Computed values

With r2SCAN+rVV10, we obtain for Th2SbTe (space group Fm-3m) (remark: with spin-orbit coupling) an energy relative to competing phases of 43 meV per atom.